Simulation summary

r²SCAN gives monoclinic Ag6Au2Ga (C2/m, No. 12) a ρ × λ (worst axis) of 13.5 ×10⁻¹⁶ Ω m². r²SCAN predicts that tetragonal Sc4Ir3Al (P4/mmm, No. 123) has a plasma energy ħω_p of 3.46 eV, an RMS Fermi velocity of 4.75 ×10⁵ m/s, a ρ0λ product of 22.1 ×10⁻¹⁶ Ω m², a minimum plasma frequency of 2.76 eV, a plasma frequency along the direction where it is highest of 3.76 eV and a product of bulk resistivity and mean free path (ρ0λ) along the optimal axis of 19.0 ×10⁻¹⁶ Ω m².